Simulation summary

Crystal & Case & Theory & Remark & Result \\
\hline
the gas-phase abstraction Mo(PhEt)2 + OH → Mo(cyclo[C(CH2CH2)CHCHCHCHCH])(PhEt) + H2O & PhEt: ethylbenzene & PW6B95-D3(BJ)//ωB97X-D3(BJ) & the same calculation in ωB97M-V missed its lab check on transition metals' reaction enthalpies & reaction enthalpy ΔH$_r$ (298 K) -67.8 kJ/mol \\
gas-phase addition WOF4 + SiH3N(CH3)2 → W(N(CH3)2)(SiH3O)F4 & - & PBE0-D3(BJ)//ωB97X-D3(BJ) (ωB97X-V for some structures) & not checked against measurements & reaction enthalpy ΔH$_r$ (298 K) -78.9 kJ/mol \\
gas-phase protolysis Hf(N(CH3)2)3Cp + N2H4 → Hf(N(CH3)2)2(NH2NH)Cp + HN(CH3)2 & - & PBE0-D3(BJ)//ωB97X-D3(BJ) & the same calculation in ωB97M-V missed its lab check on transition metals' reaction enthalpies & reaction enthalpy ΔH$_r$ (298 K) -22.1 kJ/mol \\
gas-phase abstraction Nb((CH3)3CN)(N(CH3)2)3 + OH → Nb((CH3)3CN)(CH3NCH2)(N(CH3)2)2 + H2O & - & PW6B95-D3(BJ)//ωB97X-D3(BJ) & the same calculation in ωB97M-V missed its lab check on transition metals' reaction enthalpies & reaction enthalpy ΔH$_r$ (298 K) -123.1 kJ/mol \\
gas-phase reaction InCl$_3$ + PH$_3$ → In(PH$_2$)Cl$_2$ + HCl & - & r²SCAN-D4//ωB97X-D3(BJ) & - & reaction enthalpy ΔH$_r$ (298 K) 34.8 kJ/mol \\
the gas-phase reaction CH3CH2N(CH3)CH3 → HN(CH3)2 + C2H4 & - & RPBE//PBE0-D3(BJ) & not checked against measurements & heat of reaction, ΔH, at 298 K 55.0 kJ/mol \\
gas-phase reaction W(NH$_2$)$_2$Cl$_4$ + NH$_3$ → W(NH$_2$)$_3$Cl$_3$ + HCl & - & ωB97M-V//ωB97X-D3(BJ) & this method missed its lab check on transition metals' reaction enthalpies & reaction enthalpy ΔH$_r$ (298 K) 6.8 kJ/mol; molar Gibbs energy change on reaction at 100 °C and a pressure of 1 bar 8.3 kJ/mol; molar Gibbs energy change on reaction at 200 °C and a pressure of 1 bar 8.0 kJ/mol; molar Gibbs energy change on reaction at 300 °C and a pressure of 1 bar 7.5 kJ/mol; molar Gibbs energy change on reaction at 400 °C and a pressure of 1 bar 6.8 kJ/mol \\
gas-phase abstraction Ti(CH3CH(CH3)O)4 + OH → Ti(CH3CH(CH2)O)(CH3CH(CH3)O)3 + H2O & - & PW6B95-D3(BJ)//ωB97X-D3(BJ) & the same calculation in ωB97M-V missed its lab check on transition metals' reaction enthalpies & reaction enthalpy ΔH$_r$ (298 K) -58.2 kJ/mol \\